When a zinc interstitial in melt-quenched amorphous indium-gallium-zinc-oxygen (14.3 at.% In, 14.3 at.% Ga, 14.3 at.% Zn and 57.1 at.% O) (mean over sites, Fermi level at the valence band's top, against hcp Zn) is calculated with r2SCAN (remark: the same calculation in HSE06 failed its lab check; a learned potential made the glass), the formation energy (charge +2) is -3.63 eV.
We ran r2SCAN+rVV10 on melt-quenched amorphous Ge–Te–Se (12 at.% Ge, 38 at.% Te and 50 at.% Se) (remark: a learned potential made the glass; its conductivities tend to be high) and found that its Cahill-Pohl minimum thermal conductivity at 300 K is 0.23 W/(m K), its Cahill-Pohl minimum thermal conductivity at high temperature is 0.24 W/(m K), its longitudinal speed of sound is 2.09 km/s and its transverse speed of sound is 1.13 km/s.
We ran r2SCAN+rVV10 on amorphous Sb35As20Sn15Se30 (remark: a learned potential made the glass) and found that its harmonic heat capacity (100 K) is 0.196 J/(g K), its harmonic heat capacity (150 K) is 0.223 J/(g K), its harmonic heat capacity (200 K) is 0.235 J/(g K), its harmonic heat capacity (250 K) is 0.241 J/(g K), its harmonic heat capacity (300 K) is 0.244 J/(g K) and its harmonic heat capacity (400 K) is 0.247 J/(g K).
When melt-quenched amorphous SiZrLaOx (Si:Zr:La = 83:12:5) is calculated with r2SCAN+rVV10 (remark: a learned potential made the glass), the harmonic heat capacity (100 K) is 0.238 J/(g K), the harmonic heat capacity (150 K) is 0.364 J/(g K), the harmonic heat capacity (200 K) is 0.469 J/(g K), the harmonic heat capacity (250 K) is 0.557 J/(g K), the harmonic heat capacity (300 K) is 0.630 J/(g K) and the harmonic heat capacity (400 K) is 0.740 J/(g K).
When melt-quenched amorphous indium tin zinc oxide (Sn/(In+Sn+Zn) = 0.35, Zn/(In+Sn+Zn) = 0.27) is calculated with r2SCAN with HSE06's shift (remark: a learned potential made the glass), the refractive index at 633 nm is 2.116.
We ran HSE06 on melt-quenched amorphous Si0.48Y0.36Ta0.16Ox (remark: a learned potential made the glass) and found that its computed gap with tail states is 5.456 eV.
When melt-quenched amorphous Ta0.58Ga0.42Ox is calculated with r2SCAN with HSE06's shift (remark: a learned potential made the glass), the computed Tauc gap is 4.809 eV and the refractive index at 633 nm is 2.001.
We ran r2SCAN+rVV10 on melt-quenched amorphous Zr0.46Zn0.3Hf0.14Ta0.1Ox (remark: a learned potential made the glass) and found that its mean Born charge (Hf) is 5.12 e, its mean Born charge (O) is -2.48 e, its mean Born charge (Ta) is 5.99 e, its mean Born charge (Zn) is 2.24 e and its mean Born charge (Zr) is 5.16 e.
We ran r2SCAN+rVV10 on melt-quenched amorphous silicon-tellurium (50 at.% Si and 50 at.% Te) (remark: a learned potential made the glass) and found that its density is 4.091 g/cm³, its Young's modulus is 28.784 GPa, its mean coordination is 3.017, its mean bond length is 2.486 Å and its formation energy is 0.068 eV/atom.
We ran r2SCAN with HSE06's shift on melt-quenched amorphous Ge–As–Te (49 at.% Ge, 11 at.% As and 40 at.% Te) (remark: a learned potential made the glass) and found that its refractive index at 1550 nm is 4.798.
When melt-quenched amorphous germanium titanium oxide (Ti/(Ge+Ti) = 0.14) is calculated with r2SCAN with HSE06's shift (remark: a learned potential made the glass), the computed Tauc gap is 4.952 eV and the refractive index at 633 nm is 1.689.
When melt-quenched amorphous As–Sb–Se (33 at.% As, 26 at.% Sb and 41 at.% Se) is calculated with r2SCAN+rVV10 (remark: a learned potential made the glass), the density is 5.054 g/cm³, the Young's modulus is 19.617 GPa, the mean coordination is 2.650, the mean bond length is 2.582 Å and the formation energy is -0.053 eV/atom.